gaseous Ga(NMe2), name: (dimethylamido)gallium by binary-encounter-Bethe (BEB) theory on Hartree-Fock orbitals with an ωB97M-V threshold (remark: not checked against measurements) => peak electron-impact total ionization cross section (TICS) 11.4 Å², electron ionization (EI) cross-section peak energy 72 eV
gaseous ScMe2(OH), name: hydroxodimethylscandium by binary-encounter-Bethe (BEB) theory on Hartree-Fock orbitals with an ωB97M-V threshold (remark: not checked against measurements; Hartree-Fock's electronic state may differ from DFT's) => peak electron-impact total ionization cross section (TICS) 11.9 Å², electron ionization (EI) cross-section peak energy 74 eV
gaseous EtPO3H2, name: ethylphosphonic acid by binary-encounter-Bethe (BEB) theory on Hartree-Fock orbitals with an ωB97M-V threshold (remark: not checked against measurements) => peak electron-impact total ionization cross section (TICS) 12.2 Å², electron ionization (EI) cross-section peak energy 88 eV
gaseous RuO2(OH)2, name: dihydroxodioxoruthenium by binary-encounter-Bethe (BEB) theory on Hartree-Fock orbitals with an ωB97M-V threshold (remark: not checked against measurements; its ionization threshold is unsure; Hartree-Fock's electronic state may differ from DFT's) => peak electron-impact total ionization cross section (TICS) 9.61 Å², electron ionization (EI) cross-section peak energy 102 eV
gaseous SiFBr, name: bromofluorosilylene by binary-encounter-Bethe (BEB) theory on Hartree-Fock orbitals with an ωB97M-V threshold (remark: not checked against measurements) => peak electron-impact total ionization cross section (TICS) 7.70 Å², electron ionization (EI) cross-section peak energy 68 eV
gaseous W(CO)5(NH3), name: amminepentacarbonyltungsten by binary-encounter-Bethe (BEB) theory on Hartree-Fock orbitals with an ωB97M-V threshold (remark: not checked against measurements; its ionization threshold is unsure; Hartree-Fock's electronic state may differ from DFT's) => peak electron-impact total ionization cross section (TICS) 21.9 Å², electron ionization (EI) cross-section peak energy 85 eV
gaseous TaO2F, name: fluorodioxotantalum by binary-encounter-Bethe (BEB) theory on Hartree-Fock orbitals with an ωB97M-V threshold (remark: not checked against measurements; Hartree-Fock's electronic state may differ from DFT's) => peak electron-impact total ionization cross section (TICS) 7.63 Å², electron ionization (EI) cross-section peak energy 98 eV
gaseous CdI2, name: cadmium diiodide by binary-encounter-Bethe (BEB) theory on Hartree-Fock orbitals with an ωB97M-V threshold (remark: not checked against measurements) => peak electron-impact total ionization cross section (TICS) 14.4 Å², electron ionization (EI) cross-section peak energy 57 eV
gaseous AlMe(iBu), name: isobutyl(methyl)aluminium by binary-encounter-Bethe (BEB) theory on Hartree-Fock orbitals with an ωB97M-V threshold (remark: not checked against measurements) => peak electron-impact total ionization cross section (TICS) 17.4 Å², electron ionization (EI) cross-section peak energy 68 eV
gaseous RuHF, name: fluorohydridoruthenium by binary-encounter-Bethe (BEB) theory on Hartree-Fock orbitals with an ωB97M-V threshold (remark: not checked against measurements; Hartree-Fock's electronic state may differ from DFT's; a ground state's spin is unsure) => peak electron-impact total ionization cross section (TICS) 5.95 Å², electron ionization (EI) cross-section peak energy 90 eV
gaseous IrH(PF3)2, name: hydridobis(trifluorophosphine)iridium by binary-encounter-Bethe (BEB) theory on Hartree-Fock orbitals with an ωB97M-V threshold (remark: not checked against measurements; Hartree-Fock's electronic state may differ from DFT's) => peak electron-impact total ionization cross section (TICS) 16.3 Å², electron ionization (EI) cross-section peak energy 98 eV
gaseous CuCl(NH3), name: amminechlorocopper by binary-encounter-Bethe (BEB) theory on Hartree-Fock orbitals with an ωB97M-V threshold (remark: not checked against measurements; its ionization threshold is unsure; Hartree-Fock's electronic state may differ from DFT's) => peak electron-impact total ionization cross section (TICS) 9.65 Å², electron ionization (EI) cross-section peak energy 85 eV